amorphous InGaZnO4 of low density (4.75 g/cm³), O atom (bonded to 1 In and 2 Zn; 2.72 Å from the defect) at an O vacancy holding one H (charge +1; as H on metal; the missing O was bonded to 2 Ga and 1 Zn; nearest metals Zn at 2.0 Å, Ga at 2.5 Å, Ga at 3.3 Å, In at 3.6 Å and In at 3.7 Å) by r2SCAN (remark: not checked against measurements; a learned potential made the glass; includes a lasting rearrangement of the glass; without the cell's charged background, about 0.2 eV higher per unit of positive charge; with the core hole its sign may differ) => initial-state O 1s core-level binding energy shift relative to the O average in the defect-free film 0.07 eV, initial-state ΔBE(O 1s) vs. the same atom without the defect 0.31 eV